DFT results

crystal; case; functional; remark; E_b per interface [meV/Å^2]
6-layer stack of BN in Ab Bc Ab Bc Ca Bc stacking; bottom-up stacking notation, uppercase anions; DFT (LDA); "not checked against measurements; the LDA lacks long-range dispersion"; 10.29